First-principles data

According to HSE06, Al on Ti's site next to Y on Ti's site in anatase TiO2 in I41/amd (in its lowest form at each charge) (remark: it may have changed its form; not checked against measurements) has a change in defect formation energy at +2% biaxial strain in the (001) plane for charge state 0 of -233 meV.

According to HSE06, the Hf_Si–B_Si center in beta-silicon nitride (ground-state structure at each charge state q) (remark: it may have changed its form; not checked against measurements) has a strain-induced shift in formation energy under +2% in-plane biaxial strain on (001), q = -1, EF = E_VBM of -380 meV.